First-principles data

With r2SCAN+rVV10, we obtain for the band of the O-H stretch of OH bonded to Si (2 modes per cell) at the reacting site before the step O-H* + Si(nPr)Cl3 → O-Si(nPr)Cl2* + HCl on α-cristobalite SiO2(101) surface with 4.9 single silanol groups per nm² (cell area 1.6 nm²) (remark: not checked against measurements) an infrared intensity I⊥ (per cell, field perpendicular to the surface plane) of 8.8 km/mol.

Calculations on the band of the symmetric Ge-H stretch of GeH2 bonded to Ge (one mode per cell) at the reacting site after the step Ge2H6(g) → Ge2H5* + H* (at neighbouring atoms of two dimers in one row (bare Si and bare Si)) on clean Si(001)-(2×1) surface (cell area 2.4 nm²) with DFT-PBEsol (remark: not checked against measurements; the product may have lower forms) yield an infrared intensity I⊥ (per cell, field perpendicular to the surface plane) of 17 km/mol.